Computed values

ordered Hf$_{0.5}$Zr$_{0.5}$O$_{2}$ (space group Pc, No. 7), Y atom occupying a Zr lattice site (YZr), spin magnetic moments of 2 and 1 μB in charge states +1 and 0, respectively | DD-r²SCAN (remark: the same atoms are lower as another defect; such values missed their lab check) | vertical emission energy for radiative electron capture at charge state +1: 4.21 eV
alpha-Al2O3 (space group R-3c), La on Al's site next to a vacancy of O, net spin 1 μB at charge +3 and 0 μB at charge +2 | DD-r²SCAN (remark: such values missed their lab check) | vertical emission energy for radiative electron capture at charge state +3: 7.10 eV | vertical photoionization energy for hole emission from charge state +3: 3.05 eV
diamond cubic Si (space group Fd-3m), Al on Si's site next to interstitial Cr, net spin 4 μB at charge +1 and 5 μB at charge 0 | HISS (remark: such values missed their lab check) | vertical emission energy for radiative electron capture at charge state +1: 0.94 eV | Franck-Condon photoionization energy for electron release from charge 0: 1.09 eV | vertical PL energy, valence band hole captured by the defect at q = 0: 0.33 eV | vertical photoionization energy for hole emission from charge state +1: 0.48 eV
α-CaF$_{2}$, La atom occupying a Ca lattice site (LaCa), spin magnetic moments of 0 and 1 μB in charge states +1 and 0, respectively | DD-r²SCAN (remark: such values missed their lab check) | vertical emission energy for radiative electron capture at charge state +1: 0.26 eV | Franck-Condon photoionization energy for electron release from charge 0: 3.53 eV | vertical PL energy, valence band hole captured by the defect at q = 0: 9.23 eV | vertical photoionization energy for hole emission from charge state +1: 12.51 eV
wurtzite AlN, O interstitial (O$_{i}$), total spin moment of 1 μB in the -1 charge state and 0 μB in the -2 charge state, with a metastable structure in the -2 charge state | HISS (remark: one charge is never the lowest (negative U); such values missed their lab check) | vertical emission energy for radiative electron capture at charge state -1: 1.18 eV | Franck-Condon photoionization energy for electron release from charge -2: 4.84 eV | vertical PL energy, valence band hole captured by the defect at q = -2: 1.78 eV | vertical photoionization energy for hole emission from charge state -1: 5.44 eV
baddeleyite (ZrO$_{2}$), Cl atom occupying an O lattice site (ClO), O site with 3 Zr ligands, mean bond length 2.09 Å, net spin moment 1 μB when the charge is 0 and 0 μB when it is -1 | DD-r²SCAN (remark: a lower electronic state was found; the host also self-traps holes; such values missed their lab check) | vertical PL energy, valence band hole captured by the defect at q = -1: 4.98 eV
baddeleyite-type HfO$_{2}$, Mg-Ti pair (MgHf–TiHf), spin magnetic moments of 0 and 1 μB in charge states -2 and -3, respectively | DD-r²SCAN (remark: the pair isn't bound at some charges; the host also self-traps holes; such values missed their lab check) | vertical PL energy, valence band hole captured by the defect at q = -3: 3.60 eV | vertical photoionization energy for hole emission from charge state -2: 5.81 eV
cubic GaAs, Cu atom occupying a Ga lattice site (CuGa), spin magnetic moments of 1 and 0 μB in charge states -1 and -2, respectively | r2SCAN meta-GGA (remark: such energies were too low in their lab check) | vertical emission energy for radiative electron capture at charge state -1: 0.44 eV | Franck-Condon photoionization energy for electron release from charge -2: 0.58 eV | vertical PL energy, valence band hole captured by the defect at q = -2: 0.38 eV | vertical photoionization energy for hole emission from charge state -1: 0.52 eV